Si adatom on fcc Al(111), one per surface cell, lateral cell area of 111 Å²
functional: r2SCAN meta-GGA
mean length of the Al–Si bonds joining the added atoms to the substrate: 2.47 Å

Si adatom on CsCl-type IrAl(110), one per surface cell, lateral cell area of 101 Å²
functional: r2SCAN meta-GGA
mean length of the Al–Si bonds joining the added atoms to the substrate: 2.81 Å
mean length of the Ir–Si bonds joining the added atoms to the substrate: 2.32 Å

Si/NiAl(100) (CsCl type, Al termination, 1 adatom/cell), lateral cell area of 131 Å²
functional: r2SCAN meta-GGA
mean length of the Al–Si bonds joining the added atoms to the substrate: 2.50 Å